Ca$_2$HfNbN$_4$ (P2/m) was studied in r²SCAN, where its absorption of a small sphere in water (400 to 700 nm) equals 5.4 μm²/μm³ and its absorption of a small sphere in water (700 to 1350 nm) equals 22 μm²/μm³.

Within r²SCAN, GdPt2In (P63/mmc) is found to have an absorption of a small sphere in water (400 to 700 nm) of 21 μm²/μm³ and an absorption of a small sphere in water (700 to 1350 nm) of 5.9 μm²/μm³.

Within r²SCAN, La$_5$Ni$_6$Al$_{11}$ (Cmmm) is found to have an absorption of a small sphere in water (400 to 700 nm) of 14 μm²/μm³ and an absorption of a small sphere in water (700 to 1350 nm) of 3.7 μm²/μm³.

Zr$_4$CoBi (P2$_1$/m) was studied in r²SCAN, where its absorption of a small sphere in water (400 to 700 nm) equals 12 μm²/μm³ and its absorption of a small sphere in water (700 to 1350 nm) equals 4.4 μm²/μm³.

Within r²SCAN, SrZrP$_2$ (R3m) is found to have an absorption of a small sphere in water (400 to 700 nm) of 15 μm²/μm³ and an absorption of a small sphere in water (700 to 1350 nm) of 4.8 μm²/μm³.

Within r²SCAN, V2W2Mo5 (P-1) is found to have an absorption of a small sphere in water (400 to 700 nm) of 10 μm²/μm³ and an absorption of a small sphere in water (700 to 1350 nm) of 3.8 μm²/μm³.

Y2Au3Al4Si2 (Cmmm) was studied in r²SCAN, where its absorption of a small sphere in water (400 to 700 nm) equals 18 μm²/μm³ and its absorption of a small sphere in water (700 to 1350 nm) equals 5.6 μm²/μm³.

Within r²SCAN, Y$_2$Pt$_2$Al (Immm) is found to have an absorption of a small sphere in water (400 to 700 nm) of 27 μm²/μm³ and an absorption of a small sphere in water (700 to 1350 nm) of 5.4 μm²/μm³.